First-principles data

| formula | space group | case | functional | remark | result |
|---|---|---|---|---|---|
| tetragonal Co$_2$B (dicobalt boride) | I4/mcm | - | PBEsol+DMFT | - | maximum dynamically screened moment of a d shell in the paramagnetic state 0.435 μB; largest instantaneous d-shell magnetic moment 1.483 μB; mass enhancement m*/m 1.745 |
| orthorhombic Zr-Nb-Bi compound ZrNbBi | Fmmm | - | PBEsol+DMFT | - | maximum dynamically screened moment of a d shell in the paramagnetic state 0.051 μB; largest instantaneous d-shell magnetic moment 1.699 μB; mass enhancement m*/m 1.054 |
| hexagonal Co$_6$BSi$_2$ | P-62m | neutral Co-on-Si antisite defect ($\mathrm{Co_{Si}}$), supercell size: 27 atoms | PBEsol+DMFT | - | maximum dynamically screened moment of a d shell in the paramagnetic state 0.574 μB; largest instantaneous d-shell magnetic moment 1.546 μB |
| trigonal chromium titanium niobium nitride (Cr$_2$Ti$_3$NbN$_6$) | P3m1 | - | PBEsol+DMFT | - | maximum dynamically screened moment of a d shell in the paramagnetic state 2.540 μB; largest instantaneous d-shell magnetic moment 2.841 μB |
| trigonal Mo$_3$VSe$_7$Te | P3m1 | - | PBEsol+DMFT | - | maximum dynamically screened moment of a d shell in the paramagnetic state 0.605 μB; largest instantaneous d-shell magnetic moment 1.889 μB |
| tetragonal Mg-Ni-Al compound MgNi$_2$Al | P4/mmm | - | PBEsol+DMFT | - | maximum dynamically screened moment of a d shell in the paramagnetic state 0.062 μB; largest instantaneous d-shell magnetic moment 0.906 μB; mass enhancement m*/m 1.212 |
| tetragonal lanthanum cobalt palladium antimonide (LaCoPdSb$_2$) | P4/nmm | - | PBEsol+DMFT | - | maximum dynamically screened moment of a d shell in the paramagnetic state 0.140 μB; largest instantaneous d-shell magnetic moment 1.358 μB; mass enhancement m*/m 1.194 |
| (001) tetragonal Ir-Rh compound IrRh$_8$ surface | I4/mmm | d$_{slab}$ = 5.7 Å | PBEsol+DMFT | - | maximum dynamically screened moment of a d shell in the paramagnetic state 0.164 μB; largest instantaneous d-shell magnetic moment 1.321 μB; mass enhancement m*/m 1.253 |
| hexagonal hafnium iron phosphide (Hf$_2$Fe$_{12}$P$_7$) | P-6 | - | PBEsol+DMFT | - | maximum dynamically screened moment of a d shell in the paramagnetic state 0.456 μB; largest instantaneous d-shell magnetic moment 1.806 μB |
| tetragonal calcium manganese antimonide (CaMnSb$_2$) | P4/nmm | (100) surface plane, d$_{slab}$ = 8.6 Å | PBEsol+DMFT | not the ground state | maximum dynamically screened moment of a d shell in the paramagnetic state 3.224 μB; largest instantaneous d-shell magnetic moment 3.421 μB |
| rhombohedral lithium gallium manganese oxide (LiGaMn$_2$O$_6$) | R3 | N atom occupying an O lattice site ($\mathrm{N_{O}}$) (site 1 of 2), 8.33% N-doped | PBEsol+DMFT | - | maximum dynamically screened moment of a d shell in the paramagnetic state 2.956 μB; largest instantaneous d-shell magnetic moment 3.160 μB |
| (100) monoclinic Y$_2$Cr$_2$CSi$_2$ surface | C2/m | d$_{slab}$ = 12.8 Å | PBEsol+DMFT | - | maximum dynamically screened moment of a d shell in the paramagnetic state 4.082 μB; largest instantaneous d-shell magnetic moment 4.209 μB |
| (110) tetragonal Co-Pt compound CoPt$_4$ surface | I4/m | d$_{slab}$ = 8.6 Å | PBEsol+DMFT | - | maximum dynamically screened moment of a d shell in the paramagnetic state 1.618 μB; largest instantaneous d-shell magnetic moment 1.919 μB |
| tetragonal Ta-Mn-Ir compound TaMnIr$_2$ | P4/mmm | - | PBEsol+DMFT | - | maximum dynamically screened moment of a d shell in the paramagnetic state 1.976 μB; largest instantaneous d-shell magnetic moment 2.658 μB |
| tetragonal Co-Ga-Al compound CoGa$_4$Al | I4/mcm | neutral Ga-on-Al antisite defect ($\mathrm{Ga_{Al}}$), supercell size: 24 atoms | PBEsol+DMFT | - | maximum dynamically screened moment of a d shell in the paramagnetic state 0.079 μB; largest instantaneous d-shell magnetic moment 1.357 μB |
| tetragonal nickel tantalum oxide (NiTaO$_4$) | I4$_1$md | neutral Ta vacancy ($\mathrm{V_{Ta}}$), supercell size: 36 atoms | PBEsol+DMFT | - | maximum dynamically screened moment of a d shell in the paramagnetic state 0.712 μB; largest instantaneous d-shell magnetic moment 1.371 μB |
| LaFeAl4 | Pmma | - | PBEsol+DMFT | - | maximum dynamically screened moment of a d shell in the paramagnetic state 0.336 μB; largest instantaneous d-shell magnetic moment 1.699 μB; mass enhancement m*/m 1.273 |
| LaPdSi | Fdd2 | - | PBEsol+DMFT | - | maximum dynamically screened moment of a d shell in the paramagnetic state 0.000 μB; largest instantaneous d-shell magnetic moment 0.755 μB; mass enhancement m*/m 1.007 |
| MoVSe2Te2 | P3m1 | Ga substituting for Mo, 1 in 4 | PBEsol+DMFT | - | maximum dynamically screened moment of a d shell in the paramagnetic state 0.769 μB; largest instantaneous d-shell magnetic moment 1.982 μB |
| Pt-Au compound Pt$_3$Au$_2$ | - | (0001) thin film, t$_{film}$ ≈ 12 Å, surface ∥ parent {111}_cubic, outermost Pt → Pd | PBEsol+DMFT | - | maximum dynamically screened moment of a d shell in the paramagnetic state 0.070 μB; largest instantaneous d-shell magnetic moment 0.620 μB; mass enhancement m*/m 1.072 |
| trigonal barium iridium rhodium oxide (BaIrRhO$_6$) | P312 | - | PBEsol+DMFT | - | maximum dynamically screened moment of a d shell in the paramagnetic state 0.043 μB; largest instantaneous d-shell magnetic moment 1.282 μB |
| monoclinic Ca-Mg-Rh compound Ca$_2$MgRh$_2$ | C2/m | - | PBEsol+DMFT | - | maximum dynamically screened moment of a d shell in the paramagnetic state 0.048 μB; largest instantaneous d-shell magnetic moment 0.940 μB; mass enhancement m*/m 1.075 |
| (11-20) trigonal W$_2$MoSiC$_4$ surface | P3m1 | d$_{slab}$ = 4.7 Å | PBEsol+DMFT | - | maximum dynamically screened moment of a d shell in the paramagnetic state 0.053 μB; largest instantaneous d-shell magnetic moment 1.731 μB |
| Au5Sn | R32 | V substituting for Au (next to 9 Au and 3 Sn), 1 in 20 | PBEsol+DMFT | - | maximum dynamically screened moment of a d shell in the paramagnetic state 3.322 μB; largest instantaneous d-shell magnetic moment 3.527 μB |
| Sr2Fe2OS2F2 | I4/mmm | neutral O interstitial, 36-atom cell | PBEsol+DMFT | - | maximum dynamically screened moment of a d shell in the paramagnetic state 3.759 μB; largest instantaneous d-shell magnetic moment 3.795 μB |
| tetragonal lanthanum ruthenium germanide (LaRuGe$_3$) | I4mm | - | PBEsol+DMFT | - | maximum dynamically screened moment of a d shell in the paramagnetic state 0.074 μB; largest instantaneous d-shell magnetic moment 1.443 μB |
| TlMnAlF6 | P312 | - | PBEsol+DMFT | - | maximum dynamically screened moment of a d shell in the paramagnetic state 4.918 μB; largest instantaneous d-shell magnetic moment 4.926 μB |
| delafossite copper aluminum oxide | R-3m | - | PBEsol+DMFT | - | maximum dynamically screened moment of a d shell in the paramagnetic state 0.009 μB; largest instantaneous d-shell magnetic moment 0.365 μB |
| orthorhombic magnesium vanadium oxide (Mg$_3$VO$_4$) | Cmmm | - | PBEsol+DMFT | - | maximum dynamically screened moment of a d shell in the paramagnetic state 2.909 μB; largest instantaneous d-shell magnetic moment 2.984 μB |
| (11-20) rhombohedral NiTeS$_2$ surface | R-3m | d$_{slab}$ = 5.1 Å | PBEsol+DMFT | - | maximum dynamically screened moment of a d shell in the paramagnetic state 0.240 μB; largest instantaneous d-shell magnetic moment 1.120 μB; mass enhancement m*/m 1.343 |
| CdI2-type silicon disulfide | P-3m1 | Mn atom occupying a Si lattice site ($\mathrm{Mn_{Si}}$), 1 out of 9 | PBEsol+DMFT | - | maximum dynamically screened moment of a d shell in the paramagnetic state 3.234 μB; largest instantaneous d-shell magnetic moment 3.453 μB |
| tetragonal Nb-V-Ru compound Nb$_4$VRu | P4/mmm | - | PBEsol+DMFT | - | maximum dynamically screened moment of a d shell in the paramagnetic state 0.298 μB; largest instantaneous d-shell magnetic moment 1.877 μB |